Crystal	System	Method	Remark	Result
amorphous indium gallium oxide with an atomic In:Ga ratio of 1:1	O atom (bonded to 3 In and 1 Ga; 3.59 Å from the defect) at an O vacancy (charge 0; the missing O was bonded to 2 In and 2 Ga; nearest metals In at 2.0 Å, Ga at 2.0 Å, Ga at 2.4 Å, In at 2.9 Å and In at 3.4 Å)	HSE06 on r2SCAN geometries	such values missed their lab check; a learned potential made the glass	quadrupole coupling C_Q of ¹⁷O -2.55 MHz
amorphous In-Ga-Zn-O (In:Ga:Zn = 1:2:1)	O atom (bonded to 2 In, 1 Ga and 1 Zn at 2.12 to 2.22 Å), defect-free, quenched sample 6	r2SCAN with semicore states	such values missed their lab check; a learned potential made the glass	quadrupole coupling C_Q of ¹⁷O 4.36 MHz
amorphous In-Ga-Zn-O (In:Ga:Zn = 5:1:3)	O atom (bonded to 2 In and 1 Ga at 1.87 to 2.14 Å), defect-free, quenched sample 6	LAK on r2SCAN geometries	such values missed their lab check; a learned potential made the glass	quadrupole coupling C_Q of ¹⁷O 2.70 MHz
amorphous In-Ga-Zn-O (In:Ga:Zn = 3:2:1)	O atom (bonded to 1 In and 2 Ga; 2.50 Å from the defect) at an O vacancy (charge +2; the missing O was bonded to 1 In and 2 Ga; nearest metals In at 1.9 Å, Ga at 2.2 Å, Ga at 2.7 Å, Ga at 3.4 Å and Ga at 3.5 Å)	HSE06 on r2SCAN geometries	such values missed their lab check; a learned potential made the glass; includes a lasting rearrangement of the glass	quadrupole coupling C_Q of ¹⁷O 5.21 MHz
amorphous indium gallium oxide with an atomic In:Ga ratio of 1:5	O atom (bonded to 3 Ga; 3.60 Å from the defect) at an O vacancy (charge +2; the missing O was bonded to 1 In and 2 Ga; nearest metals In at 2.3 Å, Ga at 2.5 Å, Ga at 2.9 Å, Ga at 3.1 Å and Ga at 3.3 Å)	LAK on r2SCAN geometries	such values missed their lab check; a learned potential made the glass; includes a lasting rearrangement of the glass	quadrupole coupling C_Q of ¹⁷O 5.67 MHz
amorphous In2O3	O atom (bonded to 4 In; 3.22 Å from the defect) at an O vacancy (charge +2; the missing O was bonded to 4 In; nearest metals In at 2.5 Å, In at 2.5 Å, In at 2.5 Å, In at 2.7 Å and In at 3.5 Å)	r2SCAN	such values missed their lab check; a learned potential made the glass	quadrupole coupling C_Q of ¹⁷O 2.09 MHz; field-gradient asymmetry η 0.32
a-InGaZnO₄ (cooling rate 3 K/ps)	O atom (bonded to 2 In and 1 Ga; 3.28 Å from the defect) at interstitial H (charge -1; as a hydroxyl; nearest metals Ga at 2.3 Å, Zn at 2.4 Å, Zn at 2.5 Å, Zn at 2.6 Å and In at 2.6 Å)	HSE06 on r2SCAN geometries	such values missed their lab check; a learned potential made the glass; it may ionize in a larger cell; metals trap two of the electrons, and in HSE06 such forms are almost never as stable as charge +1	quadrupole coupling C_Q of ¹⁷O 3.08 MHz
amorphous indium gallium oxide with an atomic In:Ga ratio of 2:1	O atom (bonded to 4 In at 2.12 to 2.25 Å), defect-free, quenched sample 4	LAK on r2SCAN geometries	such values missed their lab check; a learned potential made the glass; the sign means little, as η is near 1	quadrupole coupling C_Q of ¹⁷O -2.40 MHz
amorphous In-Ga-Zn-O (In:Ga:Zn = 1:4:1)	O atom (bonded to 2 Ga and 1 Zn at 1.82 to 1.94 Å), defect-free, quenched sample 7	LAK on r2SCAN geometries	such values missed their lab check; a learned potential made the glass	quadrupole coupling C_Q of ¹⁷O 5.20 MHz
amorphous Ga2O3	O atom (bonded to 4 Ga at 1.91 to 2.11 Å), defect-free, quenched sample 7	r2SCAN with semicore states	such values missed their lab check; a learned potential made the glass	quadrupole coupling C_Q of ¹⁷O 2.15 MHz
amorphous In-Ga-Zn-O (In:Ga:Zn = 2:1:3)	O atom (bonded to 2 In and 2 Zn; 2.78 Å from the defect) at an O vacancy holding one H (charge +1; as H on metal; the missing O was bonded to 2 In and 2 Zn; nearest metals Zn at 1.8 Å, In at 2.0 Å, In at 2.5 Å, Zn at 2.7 Å and In at 3.5 Å)	HSE06 on r2SCAN geometries	such values missed their lab check; a learned potential made the glass	quadrupole coupling C_Q of ¹⁷O -2.35 MHz
amorphous In-Ga-Zn-O (In:Ga:Zn = 10:1:1)	O atom (bonded to 1 In and 2 Ga at 1.87 to 2.07 Å), defect-free, quenched sample 6	LAK on r2SCAN geometries	such values missed their lab check; a learned potential made the glass	quadrupole coupling C_Q of ¹⁷O 5.37 MHz
amorphous gallium zinc oxide with an atomic Ga:Zn ratio of 1:1	O atom (bonded to 3 Ga and 1 Zn at 1.85 to 2.18 Å), defect-free, quenched sample 5	LAK on r2SCAN geometries	such values missed their lab check; a learned potential made the glass	quadrupole coupling C_Q of ¹⁷O 2.98 MHz
amorphous gallium zinc oxide with an atomic Ga:Zn ratio of 1:5	O atom (bonded to 4 Zn; to 5 Zn without the defect; 3.74 Å from the defect) at interstitial H (charge -1; as a hydroxyl; nearest metals Zn at 2.3 Å, Zn at 2.4 Å, Zn at 2.6 Å, Ga at 2.6 Å and Zn at 2.6 Å)	HSE06 on r2SCAN geometries	such values missed their lab check; a learned potential made the glass; metals trap two of the electrons, and in HSE06 such forms are almost never as stable as charge +1; includes a lasting rearrangement of the glass; the sign means little, as η is near 1	quadrupole coupling C_Q of ¹⁷O 2.11 MHz
amorphous In-Ga-Zn-O (In:Ga:Zn = 1:1:4)	O atom (bonded to 2 In and 2 Zn at 2.02 to 2.19 Å), defect-free, quenched sample 6	LAK on r2SCAN geometries	such values missed their lab check; a learned potential made the glass; the sign means little, as η is near 1	quadrupole coupling C_Q of ¹⁷O -2.61 MHz
amorphous In-Ga-Zn oxide (In:Ga:Zn = 1:3:2)	O atom (bonded to 1 In, 1 Ga and 2 Zn; 3.26 Å from the defect) at an O vacancy (charge +2; the missing O was bonded to 2 Ga and 1 Zn; nearest metals Ga at 1.9 Å, Zn at 2.1 Å, Ga at 2.6 Å, Ga at 3.2 Å and Zn at 3.3 Å)	r2SCAN	such values missed their lab check; a learned potential made the glass	quadrupole coupling C_Q of ¹⁷O 3.75 MHz; field-gradient asymmetry η 0.53
amorphous In-Ga-Zn-O (In:Ga:Zn = 2:3:1)	O atom (neighbours Ga at 1.90 Å (which has 3 O), In at 2.15 Å (6 O), In at 2.20 Å (5 O); 3.25 Å from the defect) at an O vacancy (charge 0; the missing O was bonded to 2 Ga and 1 Zn; nearest metals Ga at 1.6 Å, Ga at 1.7 Å, Zn at 2.7 Å, Ga at 3.4 Å and Zn at 3.5 Å)	r2SCAN	such values missed their lab check; a learned potential made the glass	quadrupole coupling C_Q of ¹⁷O 4.90 MHz; field-gradient asymmetry η 0.41
amorphous indium zinc oxide with an atomic In:Zn ratio of 1:2	O atom (bonded to 2 In and 2 Zn; 2.89 Å from the defect) at an O vacancy holding one H (charge -1; as H on metal; the missing O was bonded to 2 In and 2 Zn; nearest metals Zn at 1.9 Å, In at 2.1 Å, In at 2.3 Å, Zn at 2.7 Å and Zn at 3.2 Å)	r2SCAN	such values missed their lab check; a learned potential made the glass; it may ionize in a larger cell; metals trap two of the electrons, and in HSE06 such forms are almost never as stable as charge +1	quadrupole coupling C_Q of ¹⁷O -1.27 MHz; field-gradient asymmetry η 0.71
amorphous indium zinc oxide with an atomic In:Zn ratio of 2:1	O atom (bonded to 3 In and 1 Zn; 3.99 Å from the defect) at an O vacancy holding two H (charge +2; as one H on metal and a hydroxyl; the missing O was bonded to 2 In and 2 Zn; nearest metals Zn at 2.2 Å, In at 2.2 Å, Zn at 2.3 Å, In at 2.6 Å and In at 2.9 Å)	r2SCAN	such values missed their lab check; a learned potential made the glass; includes a lasting rearrangement of the glass	quadrupole coupling C_Q of ¹⁷O -0.86 MHz; field-gradient asymmetry η 0.45
amorphous gallium zinc oxide with an atomic Ga:Zn ratio of 5:1	O atom (bonded to 2 Ga and 1 Zn; 2.60 Å from the defect) at interstitial H (charge +1; as a hydroxyl; nearest metals Ga at 2.4 Å, Zn at 2.6 Å, Ga at 2.6 Å, Zn at 3.1 Å and Ga at 3.1 Å)	HSE06 on r2SCAN geometries	such values missed their lab check; a learned potential made the glass; includes a lasting rearrangement of the glass	quadrupole coupling C_Q of ¹⁷O 4.93 MHz
amorphous In-Ga-Zn-O (In:Ga:Zn = 3:1:1)	O atom (bonded to 3 In and 1 Zn; 2.99 Å from the defect) at interstitial H (charge -1; as a hydroxyl; nearest metals Zn at 2.4 Å, Zn at 2.7 Å, In at 2.7 Å, In at 2.9 Å and In at 2.9 Å)	HSE06 on r2SCAN geometries	such values missed their lab check; a learned potential made the glass; metals trap two of the electrons, and in HSE06 such forms are almost never as stable as charge +1; includes a lasting rearrangement of the glass	quadrupole coupling C_Q of ¹⁷O 2.45 MHz
amorphous In-Zn oxide (In:Zn = 5:1)	O atom (bonded to 4 In at 2.15 to 2.33 Å), defect-free, quenched sample 7	r2SCAN with semicore states	such values missed their lab check; a learned potential made the glass	quadrupole coupling C_Q of ¹⁷O -1.98 MHz
amorphous In-Ga oxide (In:Ga = 3:1)	O atom (bonded to 4 In; 3.51 Å from the defect) at an O vacancy with one H 3.7 Å away (charge -1; as H on metal; the missing O was bonded to 2 In and 1 Ga; the metals nearest to the vacant site are In at 2.0 Å, In at 2.0 Å, In at 3.4 Å, In at 3.4 Å and In at 3.5 Å)	r2SCAN	such values missed their lab check; a learned potential made the glass; metals trap two of the electrons, and in HSE06 such forms are almost never as stable as charge +1	quadrupole coupling C_Q of ¹⁷O 1.24 MHz; field-gradient asymmetry η 0.42
amorphous Ga-Zn oxide (Ga:Zn = 2:1)	O atom (bonded to 3 Ga; 2.85 Å from the defect) at interstitial H (charge +1; as a hydroxyl; nearest metals Zn at 2.3 Å, Ga at 2.4 Å, Zn at 2.5 Å, Ga at 2.7 Å and Ga at 3.2 Å)	HSE06 on r2SCAN geometries	such values missed their lab check; a learned potential made the glass; includes a lasting rearrangement of the glass	quadrupole coupling C_Q of ¹⁷O 6.41 MHz
amorphous In-Ga-Zn-O (In:Ga:Zn = 1:3:6)	O atom (bonded to 1 Ga and 3 Zn at 1.84 to 2.35 Å), defect-free, quenched sample 5	r2SCAN with semicore states	such values missed their lab check; a learned potential made the glass; the sign means little, as η is near 1	quadrupole coupling C_Q of ¹⁷O -2.65 MHz
amorphous In-Ga-Zn oxide (In:Ga:Zn = 5:1:6)	O atom (bonded to 1 In, 1 Ga and 1 Zn; to 2 In, 1 Ga and 1 Zn without the defect; 3.03 Å from the defect) at interstitial H (charge +1; as a hydroxyl; nearest metals Ga at 2.4 Å, In at 2.6 Å, Zn at 2.9 Å, In at 3.1 Å and In at 3.2 Å)	HSE06 on r2SCAN geometries	such values missed their lab check; a learned potential made the glass	quadrupole coupling C_Q of ¹⁷O -3.87 MHz
amorphous indium zinc oxide with an atomic In:Zn ratio of 1:3	O atom (bonded to 1 In and 3 Zn; 3.84 Å from the defect) at an O vacancy with one H 3.4 Å away (charge -1; as H on metal; the missing O was bonded to 4 Zn; the metals nearest to the vacant site are In at 1.8 Å, Zn at 1.9 Å, Zn at 1.9 Å, Zn at 2.7 Å and Zn at 3.1 Å)	LAK on r2SCAN geometries	such values missed their lab check; a learned potential made the glass; it may ionize in a larger cell; metals trap two of the electrons, and in HSE06 such forms are almost never as stable as charge +1	quadrupole coupling C_Q of ¹⁷O 2.86 MHz